InAuSb2 (#12) was studied in AM05 (remark: doubtful), where its average vF equals 8.765 10⁵ m/s.

Within GFN1-xTB (tight binding), beta-Si3N4 (P63/m) (-1.6% uniaxial strain along [0001]) is found to have an electron effective mass m* of 1.21 m₀. Measurements on Si3N4 (amorphous) find an electron mass of 0.5 m_e (film, approximate value).

Within PBEsol, ZrTaNb4N6 (#156) is found to have a lattice parameter along the a axis of 2.981 Å, a c of 16.55 Å, a density of 9.489 g/cm³, a mean NN distance of 2.191 Å, a shortest Nb nearest-neighbour distance of 2.165 Å and a longest Nb bond length in the first coordination shell of 2.218 Å.

Within r2SCAN+D3(BJ), SnGe2SiO8 (#12) (+3% isotropic strain within the (001) plane) is found to have a calculated VBM–CBM gap of 2.47 eV.

CdSc2O4 (#160) was studied in PBEsol, where its formation enthalpy equals -2.81 eV per atom.

Re2Pt2SnSb (#160) (fixed Mn2Pt2SnSb cell) was studied in SCAN, where its density of states within about 0.2 eV of the Fermi energy equals 0.778 states/eV per atom, its spin polarization P close to the Fermi level equals -1.84 % and its maximum site-projected spin moment equals 1.382 Bohr magnetons.

ScInN2 (#156) was studied in PBEsol, where its formation enthalpy equals -0.89 eV per atom.

GeBi2Te4 (#166) (+1% isotropic strain within the (0001) plane) was studied in rev-vdW-DF2, where its lattice parameter along the a axis equals 4.402 Å, its c equals 41.01 Å, its density equals 7.245 g/cm³, its mean NN distance equals 3.060 Å, its shortest Bi nearest-neighbour distance equals 3.084 Å and its longest Bi bond length in the first coordination shell equals 3.279 Å. In experiments on unstrained GeBi2Te4 (trigonal, R-3m), a = 4.322 Å and the density is 7.512 g/cm³ (calculated from X-ray cell).

NbMoAs2 (#187) (strained +3.6% in shear between [1-100] and [11-20]) was studied in PBE, where its density of states within about 0.2 eV of the Fermi energy equals 0.698 states/eV per atom.

Hf3Si3N8 (#44) (P = 4 GPa) was studied in PBEsol, where its hole eff. mass (directional harmonic avg.) equals 1.959 m₀.

HfMoN2 (#164) (P = 7.5 GPa) was studied in r2SCAN (remark: doubtful), where its density of states within about 0.2 eV of the Fermi energy equals 0.261 states/eV per atom.

HfZrAs4 (#31) (-1.5% isotropic strain within the (100) plane) was studied in MACE-MPA-0 (machine-learned potential), where its total energy per atom referenced to zero strain equals 5.680 meV per atom and its mean biaxial stress (tension positive) equals -3.281 GPa.

AgInV2O6 (#63) was studied in PBE+U, where its maximum site-projected spin moment equals 1.050 Bohr magnetons.

Within PET-OMat-S (machine-learned potential), Fe7Pd (#65) (remark: without LO-TO splitting) is found to have a highest optical phonon frequency at Γ of 291 cm-1.

Within PET-OMAD-S (machine-learned potential), MgZn5S4Te2 (#156) (under biaxial strain of +4.5% in the (0001) plane, other dimensions fixed) is found to have a total energy per atom referenced to zero strain of 34.67 meV per atom and a mean biaxial stress (tension positive) of 4.933 GPa.

zinc-blende HgSe (fixed CdSe cell) was studied in PBE, where its mean NN distance equals 2.684 Å and its avg. NN distance at the Hg site (4 neighbors) equals 2.684 Å.